4H-SiC [P63mc], silicon-site potassium, 4H polytype, quasi-cubic (k) Si site, charge +1, 2 unpaired electrons, no free-carrier scattering, averaged over directions by PBEsol (partly with r²SCAN force constants) + T-matrix and Boltzmann transport (remark: the same calculation in r2SCAN missed its lab check on dopants that give free carriers; the defect's scattering is probably a little low; leaves out scattering by the defect's spin or reorientation; from a small supercell, whose images affect the defect strongly) → critical defect density nc for a 10% loss of lattice thermal conductivity (LTC) at 300 K 1.1e+18 cm^-3, critical defect density nc for a 50% loss of lattice thermal conductivity (LTC) at 300 K 2.4e+19 cm^-3
ZnSe, selenium-site hydrogen, charge +1, H relaxed off the site, no free-carrier scattering by HSE06 (partly with r²SCAN force constants) + T-matrix and Boltzmann transport (remark: the same calculation in r2SCAN missed its lab check on dopants that give free carriers; the defect's scattering is probably a little low) → critical defect density nc for a 10% loss of lattice thermal conductivity (LTC) at 300 K 9e+18 cm^-3, critical defect density nc for a 50% loss of lattice thermal conductivity (LTC) at 300 K 1.2e+20 cm^-3
ZnInGaO4 [R3m], arsenic at an interstitial site, ordered model, charge +3, no free-carrier scattering, averaged over directions by r²SCAN + T-matrix and Boltzmann transport (remark: this method missed its lab check on dopants that give free carriers; the defect's scattering is probably a little low; the real, disordered material conducts heat much less well; rough, as an atom is too loosely held to be harmonic) → critical defect density nc for a 10% loss of lattice thermal conductivity (LTC) at 300 K 5.4e+18 cm^-3, critical defect density nc for a 50% loss of lattice thermal conductivity (LTC) at 300 K 9.9e+19 cm^-3
InN, indium-site hafnium, charge +1, no free-carrier scattering, averaged over directions by PBEsol (partly with r²SCAN force constants) + T-matrix and Boltzmann transport (remark: the same calculation in r2SCAN missed its lab check on dopants that give free carriers; the defect's scattering is probably a little low; the host's gap nearly or wholly closes in this functional) → critical defect density nc for a 10% loss of lattice thermal conductivity (LTC) at 300 K 3.9e+19 cm^-3, critical defect density nc for a 50% loss of lattice thermal conductivity (LTC) at 300 K 4.8e+20 cm^-3
wurtzite BeO [P63mc], beryllium-site phosphorus, charge +1, no free-carrier scattering, averaged over directions by PBEsol (partly with r²SCAN force constants) + T-matrix and Boltzmann transport (remark: the same calculation in r2SCAN missed its lab check on dopants that give free carriers; the defect's scattering is probably a little low; from a small supercell, whose images affect the defect strongly; rough, as an atom is too loosely held to be harmonic) → critical defect density nc for a 10% loss of lattice thermal conductivity (LTC) at 300 K 3.5e+18 cm^-3, critical defect density nc for a 50% loss of lattice thermal conductivity (LTC) at 300 K 4.3e+19 cm^-3
β-Ga2O3 [C2/m], Cr on Ga's site, octahedral Ga site, charge +1, 2 unpaired electrons, no free-carrier scattering, averaged over directions by PBEsol (partly with r²SCAN force constants) + T-matrix and Boltzmann transport (remark: the same calculation in r2SCAN missed its lab check on dopants that give free carriers; the defect's scattering is probably a little low; leaves out scattering by the defect's spin or reorientation; the change in the bonds probably reaches beyond the atoms calculated; sensitive to a small gap between the defect's levels) → critical defect density nc for a 10% loss of lattice thermal conductivity (LTC) at 300 K 9.8e+19 cm^-3
wurtzite ZnO [P63mc], B on O's site, charge +3, B relaxed off the site, like an interstitial beside a vacancy, no free-carrier scattering, averaged over directions by r²SCAN + T-matrix and Boltzmann transport (remark: this method missed its lab check on dopants that give free carriers; the defect's scattering is probably a little low) → critical defect density nc for a 10% loss of lattice thermal conductivity (LTC) at 300 K 3.5e+18 cm^-3, critical defect density nc for a 50% loss of lattice thermal conductivity (LTC) at 300 K 5.1e+19 cm^-3
rutile SnO2 [P42/mnm], tin-site lanthanum, charge -1, no free-carrier scattering, averaged over directions by PBEsol (partly with r²SCAN force constants) + T-matrix and Boltzmann transport (remark: the same calculation in r2SCAN missed its lab check on dopants that give free carriers; the defect's scattering is probably a little low) → critical defect density nc for a 10% loss of lattice thermal conductivity (LTC) at 300 K 1.8e+19 cm^-3, critical defect density nc for a 50% loss of lattice thermal conductivity (LTC) at 300 K 2.4e+20 cm^-3
zinc-blende BP, aluminum at an interstitial site, charge +2, 1 unpaired electron, no free-carrier scattering by PBEsol (partly with r²SCAN force constants) + T-matrix and Boltzmann transport (remark: the same calculation in r2SCAN missed its lab check on dopants that give free carriers; leaves out scattering by the defect's spin or reorientation; from a small supercell, whose images affect the defect strongly; sensitive to a small gap between the defect's levels) → critical defect density nc for a 10% loss of lattice thermal conductivity (LTC) at 300 K 4.5e+18 cm^-3, critical defect density nc for a 50% loss of lattice thermal conductivity (LTC) at 300 K 7.1e+19 cm^-3
rutile GeO2 [P42/mnm], interstitial H, charge +1, no free-carrier scattering, averaged over directions by PBEsol (partly with r²SCAN force constants) + T-matrix and Boltzmann transport (remark: the same calculation in r2SCAN missed its lab check on dopants that give free carriers; the defect's scattering is probably a little low) → critical defect density nc for a 10% loss of lattice thermal conductivity (LTC) at 300 K 1.2e+20 cm^-3
zinc-blende AlP, aluminum-site ruthenium, charge +1, no free-carrier scattering by HSE06 (partly with r²SCAN force constants) + T-matrix and Boltzmann transport (remark: the same calculation in r2SCAN missed its lab check on dopants that give free carriers; the defect's scattering is probably a little low) → critical defect density nc for a 10% loss of lattice thermal conductivity (LTC) at 300 K 5.7e+18 cm^-3, critical defect density nc for a 50% loss of lattice thermal conductivity (LTC) at 300 K 8.4e+19 cm^-3
InP, sodium at an interstitial site, charge +1, no free-carrier scattering by r²SCAN + T-matrix and Boltzmann transport (remark: this method missed its lab check on dopants that give free carriers; the defect's scattering is probably a little low) → critical defect density nc for a 10% loss of lattice thermal conductivity (LTC) at 300 K 8.3e+18 cm^-3, critical defect density nc for a 50% loss of lattice thermal conductivity (LTC) at 300 K 1.3e+20 cm^-3
InAs, indium-site nickel, neutral, 3 unpaired electrons by r²SCAN + T-matrix and Boltzmann transport (remark: this method missed its lab check; leaves out scattering by the defect's spin or reorientation; the change in the bonds probably reaches beyond the atoms calculated; the host's gap nearly or wholly closes in this functional) → critical defect density nc for a 10% loss of lattice thermal conductivity (LTC) at 300 K 2.1e+19 cm^-3, critical defect density nc for a 50% loss of lattice thermal conductivity (LTC) at 300 K 3.2e+20 cm^-3